At the LDA level, Pd substituting for Zr in ZrTe5 (space group Cmcm) (1 in 6) (remark: doubtful: it includes the strain energy of another functional's geometry) shows a substitution energy E_sub of 3.5 eV. According to LDA, copper at the zinc position (CuZn) in Hg3Zn2Te5 (space group Cm) (1 in 6) (remark: doubtful: it includes the strain energy of another functional's geometry) has a substitution energy E_sub of 0.9 eV. At the LDA level, gallium at the aluminum position (GaAl) (site 1 of 6) in TaNb3Al12 (space group P2/m) (1 in 24) (remark: doubtful: it includes the strain energy of another functional's geometry) shows a substitution energy E_sub of 0.0 eV. According to PET-OMat-S (machine-learned potential), La substituting for Ba in BaPtCu (space group P-6m2) (1 in 8) has a substitution energy E_sub of -0.7 eV. According to MACE-MPA-0 (machine-learned potential), germanium at the aluminum position (GeAl) in Sr3TaAl2O9 (space group P-3m1) (1 in 6) has a substitution energy E_sub of 1.6 eV. At the r2SCAN level, tantalum at the vanadium position (Ta_V) in L10 VIr (1 in 16) shows a substitution energy E_sub of -0.2 eV. According to r2SCAN, gallium at the cadmium position (GaCd) (site 1 of 2) in MgCdTe2 (space group P1) (1 in 8) has a substitution energy E_sub of 1.3 eV. At the r2SCAN level, strontium at the molybdenum position (SrMo) in MoAl5 (space group C2/c) (1 in 6) shows a substitution energy E_sub of 4.6 eV. At the HSE06 level, As substituting for S (3-fold site) in LaCuS2 (space group P21/c) (1 in 16) shows a substitution energy E_sub of 2.2 eV. According to GAM, rubidium at the barium position (RbBa) (6-fold site) in Ba3Mg2As4 (space group C2/m) (1 in 12) has a substitution energy E_sub of 1.1 eV. At the r2SCAN level, Cl substituting for Se in Al4C2SSe (space group I-4) (1 in 8) shows a substitution energy E_sub of 0.9 eV. At the PET-MAD-S 1.6 (machine-learned potential) level, zinc at the gallium position (ZnGa) (next to 4 Sb) in Ga6AsSb5 (space group C2) (1 in 24) shows a substitution energy E_sub of 0.2 eV.